Calculated properties

At the transition-state theory on r2SCAN+rVV10 level, the etch step (*Si)SiF3 + H2O(g) → *SiH + SiF3(OH)(g) (H2O breaking the last Si-Si back bond; once the site has reacted with 2 HF) on Si(100)-(2×1) passivated with one H per dimer atom (two per dimer) (1.18 nm² surface cell) (remark: this method missed its lab check on barriers) shows a base-10 logarithm of the forward rate per unoccupied site in s⁻¹, from the gas at 1 Torr, 25 °C of -17.4, a base-10 logarithm of the forward rate per unoccupied site in s⁻¹, from the gas at 1 Torr, 250 °C of -9.0, a base-10 logarithm of the forward rate per unoccupied site in s⁻¹, from the gas at 1 Torr, 600 °C of -4.4, a log10 of the surface reaction rate constant in s⁻¹ at 25 °C, from the adsorbed state of -11.5 and a log10 of the surface reaction rate constant in s⁻¹ at 250 °C, from the adsorbed state of -1.7. At the transition-state theory on RPBE//r2SCAN+rVV10 level, the etch step (*O)2SiF2 + HF(g) → (*O)SiF3 + *OH (HF breaking the Si-O back bond, with a neighbouring group of the surface as the proton's relay; once the site has reacted with 1 HF) on hydroxylated α-cristobalite SiO$_2$(101) surface with a single-silanol density of 4.9 OH/nm² (1.63 nm² surface cell) (remark: r2SCAN+rVV10 missed its lab check on barriers) shows a base-10 logarithm of the forward rate per unoccupied site in s⁻¹, from the gas at 1 Torr, 25 °C of -29.0, a base-10 logarithm of the forward rate per unoccupied site in s⁻¹, from the gas at 1 Torr, 250 °C of -16.2, a base-10 logarithm of the forward rate per unoccupied site in s⁻¹, from the gas at 1 Torr, 600 °C of -9.3, a log10 of the surface reaction rate constant in s⁻¹ at 25 °C, from the adsorbed state of -21.7 and a log10 of the surface reaction rate constant in s⁻¹ at 250 °C, from the adsorbed state of -7.5.